DFT results

| Formula | System | Method | Remark | Result |
|---|---|---|---|---|
| In-vacancy defect close to the Al₂O₃-on-In₀.₅Ga₀.₅As(001) interface (In₀.₅Ga₀.₅As termination: As) | 8.4 Å into the In0.5Ga0.5As from interface 2, the lower As-terminated (001) face of In0.5Ga0.5As against Al2O3, at a site bonded to 4 As, Fermi level at the VBM of In0.5Ga0.5As, against tetragonal In | HSE06 | one site in one model; the defect moves or rebonds away from this site; a hybrid's energy for a metal is a doubtful reference; not checked against measurements | defect formation energy in charge state +3 2.69 eV; defect formation energy in charge state +2 3.03 eV; defect formation energy in charge state 0 3.60 eV |
| SiH3 adsorbed on Ir(111) precovered with 2.5 Me-amd per nm² | 1.61 nm² cell, Me-amd: N,N'-dimethylacetamidinate | r²SCAN+rVV10//rev-vdW-DF2 | the same calculation in rev-vdW-DF2 missed its lab check on clean surfaces; a bond is so stretched that an adsorbate may be little more than its pieces | reaction energy of formation from gaseous SiH₄ and gaseous H₂ -2.29 eV |